DFT results

the CH3C(CH)NC/Ni(111) adsorption system was studied in rev-vdW-DF2 (remark: this method missed its lab check), where its formation energy w.r.t. CH4(g) + NH3(g) + H2(g) equals 4.70 eV.
SiHF* on the Si-terminated RhSi(011) surface (MnP structure type, axes b < a < c) was studied in rev-vdW-DF2 (remark: this method missed its lab check), where its formation energy w.r.t. HF(g) + SiH4(g) + H2(g) equals -2.21 eV.
oxygen vacancy (V_O) close to the interface between amorphous Al2O3 and amorphous InGaZn4O7 (2.6 Å from interface 2 on the amorphous InGaZn4O7 side, bonded to 3 In atoms, EF at the valence-band top of amorphous InGaZn4O7, relative to molecular O2) was studied in r2SCAN meta-GGA (remark: one site in one model; not checked against measurements), where its defect formation energy in charge state +1 equals 2.25 eV and its defect formation energy in charge state 0 equals 3.72 eV.
SiH3 adsorbed on Si-terminated CoSi2(111) precovered with 1.8 PF3 per nm² (1.12 nm² cell) was studied in optB88-vdW//rev-vdW-DF2 (remark: the same calculation in rev-vdW-DF2 missed its lab check on clean surfaces), where its formation energy ΔEf with respect to gaseous SiH4 and H2 equals -0.75 eV and its adsorption energy difference from the bare surface (positive if weaker) equals 0.06 eV.
Within optB88-vdW//rev-vdW-DF2, CHC on (131)-oriented C54 TiSi2 with a mixed Si/Ti terminating layer (crystal axes chosen so that a < b < c) (remark: the same calculation in rev-vdW-DF2 missed its lab check) is found to have a formation energy ΔEf with respect to gaseous CH4 and H2 of 2.45 eV.
Within RPBE//rev-vdW-DF2, adsorbed CHCHCHCHCC on β-phase Mo2N(001) with a mixed Mo–N termination (remark: the same calculation in rev-vdW-DF2 missed its lab check) is found to have a formation energy ΔEf with respect to gaseous CH4 and H2 of 7.75 eV.
A neutral Al vacancy in NiAl [Pm-3m] (rich limits set by the pure elements or spontaneous vacancies, ignoring other compounds) was studied in PBEsol on r2SCAN geometries (remark: not checked against measurements; the vacancy reconstructs), where its formation energy under Ni-rich conditions equals 0.88 eV and its formation energy under Al-rich conditions equals 2.00 eV.
a water interstitial (H2O or 2 OH) in amorphous In-Ga-Zn oxide of atomic ratio In:Ga:Zn = 2:1:3 (at a site beside a void where it rests at charge 0 as two hydroxyls, with O bonded to Zn at 1.97 Å, Zn at 2.08 Å, In at 2.26 Å, and O bonded to Ga at 1.84 Å, Zn at 2.04 Å, Fermi level at the conduction band minimum, against water vapour) was studied in HISS (remark: a learned potential made the glass; not checked against measurements, and a related check on crystals missed; without dispersion; one site in one model), where its formation energy in charge state 0 equals -0.90 eV.
Ir(cyclo[CCHCHCHCH])(cod) adsorbed on Ir(111) (cod: 1,5-cyclooctadiene) was studied in r2SCAN+rVV10//rev-vdW-DF2 (remark: the same calculation in rev-vdW-DF2 missed its lab check), where its formation energy E_f with respect to solid iridium and gaseous CH4 and H2 equals 11.97 eV.
Within DD-PBE0, N on O's site in amorphous In-Zn oxide (In:Zn = 5:1) (at an O site originally bonded to Zn at 2.07 Å, In at 2.16 Å, In at 2.19 Å, In at 2.33 Å, Fermi level at the conduction band minimum, against ½N2 and ½O2) (remark: a learned potential made the glass; not checked against measurements, and a related check on crystals missed; a single hole may be bound too weakly; one site in one model) is found to have a formation energy in charge state 0 of 4.96 eV.
CH3C(C)C(CH2)O adsorbed on Ru(0001) was studied in r2SCAN+rVV10//rev-vdW-DF2 (remark: the same calculation in rev-vdW-DF2 missed its lab check), where its formation energy w.r.t. CH4(g) + H2O(g) + H2(g) equals 4.22 eV.
Within HSE06 hybrid DFT, the O-site N dopant in amorphous InGaZnO (In/Ga/Zn = 1/3/2) (O site, pre-defect bonds to Ga of 1.87/1.87/1.88 Å, EF = EC, vs. ½N2 and ½O2) (remark: a learned potential made the glass; not checked against measurements, and a related check on crystals missed; a single hole may be bound too weakly; one site in one model) is found to have a formation energy in charge state 0 of 4.51 eV.